Computed values

At the HSE06 on r2SCAN geometries level, a Ga atom (with a share of the trapped electrons; neighbours O at 1.87, 1.93 and 2.00 Å; nearest metal In at 2.74 Å; 2.22 Å from the defect) at an O vacancy holding one H (charge -1; as H on metal; the missing O was bonded to 1 In, 1 Ga and 2 Zn; nearest metals In at 2.0 Å, Zn at 2.0 Å, Zn at 2.1 Å, Ga at 2.2 Å and Zn at 3.4 Å) in amorphous In-Ga-Zn oxide (In:Ga:Zn = 1:1:2) (remark: such values missed their lab check; a learned potential made the glass; metals trap two of the electrons, and in HSE06 such forms are almost never as stable as charge +1) shows a quadrupole coupling C_Q of ⁷¹Ga of 27.9 MHz and a field-gradient asymmetry η of 0.41.

According to HSE06 on r2SCAN geometries, a Ga atom (bonded to 4 O; 2.41 Å from the defect) at interstitial H (charge -1; as a hydroxyl; nearest metals Ga at 2.4 Å, Zn at 2.4 Å, In at 2.7 Å, Ga at 3.0 Å and Ga at 3.0 Å) in amorphous 1:3:2 indium-gallium-zinc oxide (remark: such values missed their lab check; a learned potential made the glass; metals trap two of the electrons, and in HSE06 such forms are almost never as stable as charge +1) has a quadrupole coupling C_Q of ⁷¹Ga of 14.8 MHz.

At the r2SCAN level, a Ga atom (bonded to 5 O; to 4 O without the defect; 3.37 Å from the defect) at an O vacancy (charge +2; the missing O was bonded to 2 Ga and 1 Zn; nearest metals Zn at 1.5 Å, Ga at 2.1 Å, Ga at 2.9 Å, Zn at 3.1 Å and Ga at 3.3 Å) in amorphous Ga-Zn oxide (Ga:Zn = 1:1) (remark: such values missed their lab check; a learned potential made the glass; includes a lasting rearrangement of the glass) shows a quadrupole coupling C_Q of ⁷¹Ga of 19.3 MHz and a field-gradient asymmetry η of 0.37.

According to LAK on r2SCAN geometries, a Ga atom (neighbours O at 1.84, 1.86 and 1.89 Å; H at 1.53 Å; nearest metal Zn at 2.85 Å; 1.53 Å from the defect) at an O vacancy with one H 3.9 Å away (charge -1; as H on metal; the missing O was bonded to 2 In and 1 Ga; the metals nearest to the vacant site are In at 1.6 Å, In at 2.0 Å, In at 2.9 Å, In at 3.5 Å and Ga at 3.5 Å) in amorphous InGaZnO4 of low density (5.24 g/cm³) (remark: such values missed their lab check; a learned potential made the glass; metals trap two of the electrons, and in HSE06 such forms are almost never as stable as charge +1) has a quadrupole coupling C_Q of ⁷¹Ga of -26.9 MHz and a field-gradient asymmetry η of 0.09.

According to LAK on r2SCAN geometries, a Ga atom (bonded to 4 O; 3.06 Å from the defect) at two interstitial H from a split H2 (charge 0; as one H on metal and a hydroxyl; the metals nearest to either H are In at 1.9 Å, In at 2.0 Å, In at 2.5 Å, In at 2.6 Å and In at 2.7 Å) in amorphous 10:1:1 indium-gallium-zinc oxide (remark: such values missed their lab check; a learned potential made the glass) has a quadrupole coupling C_Q of ⁷¹Ga of 13.7 MHz.

According to LAK on r2SCAN geometries, a Ga atom (bonded to 4 O; 3.39 Å from the defect) at interstitial H (charge -1; as H on metal; nearest metals Ga at 1.6 Å, In at 2.3 Å, In at 3.0 Å, Ga at 3.4 Å and In at 3.5 Å) in amorphous indium-gallium oxide (3:1 In:Ga) (remark: such values missed their lab check; a learned potential made the glass; usually not the lowest form at this charge; includes a lasting rearrangement of the glass) has a quadrupole coupling C_Q of ⁷¹Ga of -11.4 MHz.

At the r2SCAN level, a Ga atom (bonded to 5 O; 2.45 Å from the defect) at an O vacancy holding two H (charge +2; as one H on metal and a hydroxyl; the missing O was bonded to 1 In, 1 Ga and 2 Zn; nearest metals Zn at 1.9 Å, Zn at 2.0 Å, Ga at 2.2 Å, In at 2.4 Å and Ga at 3.5 Å) in amorphous 1:4:1 indium-gallium-zinc oxide (remark: such values missed their lab check; a learned potential made the glass; the structure isn't a minimum in HSE06) shows a quadrupole coupling C_Q of ⁷¹Ga of 19.7 MHz and a field-gradient asymmetry η of 0.50.

At the HSE06 on r2SCAN geometries level, a Ga atom (bonded to 4 O; 2.53 Å from the defect) at interstitial H (charge -1; as a hydroxyl; nearest metals Ga at 2.4 Å, Ga at 2.5 Å, Zn at 2.8 Å, Ga at 2.8 Å and Zn at 3.3 Å) in amorphous gallium-zinc oxide (1:2 Ga:Zn) (remark: such values missed their lab check; a learned potential made the glass; it may ionize in a larger cell; metals trap two of the electrons, and in HSE06 such forms are almost never as stable as charge +1; includes a lasting rearrangement of the glass) shows a quadrupole coupling C_Q of ⁷¹Ga of -19.9 MHz.